Simulation summary

amorphous SiO2 surface bearing 4.1 OH groups per nm², reaction O-H* + MoCp2H2 → O-MoH(C5H5)2* + H2 (MoCp2H2 = bis(cyclopentadienyl)dihydridomolybdenum) at a full inhibitor layer of (dimethylamino)trimethylsilane (bound by SiMe3(NMe2) + H* → SiC3H9* + C2H7N; 2.8 per nm²), less one molecule per cell,, 1.45 nm² of surface per supercell / r²SCAN+rVV10 (remark: a spectator ligand has slipped on or left its metal; one patch of a glass that a learned potential made; the slab has a lower form) / Bader charge of the reacting O atom at the transition state -1.54 e / Bader charge of the reacting Mo atom at the transition state 1.53 e